Calculated properties

AlIn₄P₃Sb₂ (Cm), substitutional Si impurity at the Sb site (next to 3 Al and 1 In), substituted fraction x = 1/6 | r2SCAN | calculated energy separation between the highest filled and lowest empty states: 0.000 eV
ZrO2 (P42/nmc), Sc substituting for Zr, 1 in 8 | PBE0 | calculated energy separation between the highest filled and lowest empty states: 0.000 eV | total magnetic moment per cell: 1 μ_B | largest atomic spin magnetic moment: 0.083 μ_B
Al₂NP (Cm), substitutional Si impurity at the P site, -2.25% biaxial strain in the (101̄0) plane (indexed on the ordered cell), 12.5% Si doping | PBE+D3(BJ) | calculated energy separation between the highest filled and lowest empty states: 0.000 eV
WMoSTe3 (P3m1), neutral Mo vacancy, 24-atom cell | rev-vdW-DF2 | calculated energy separation between the highest filled and lowest empty states: 0.000 eV
AlAs₄In₃ (R3m) | PBEsol | calculated energy separation between the highest filled and lowest empty states: 0.000 eV
Ga₃InSb₄ (P4̄3m), neutral antisite Ga on the Sb sublattice, periodic cell with 32 atoms | PBE | calculated energy separation between the highest filled and lowest empty states: 0.000 eV
CdO₂Zn (Pmn2₁), substitutional Fe impurity at the Zn site, substituted fraction x = 1/8 | PBEsol (remark: doubtful: the moment doesn't fit the electron count, so bands are partly filled on this k-mesh) | calculated energy separation between the highest filled and lowest empty states: 0.000 eV
Al₂GaIn₂Sb₅ (Cm), neutral antisite In on the Al sublattice (site 1 of 2), periodic cell with 30 atoms | LDA | calculated energy separation between the highest filled and lowest empty states: 0.000 eV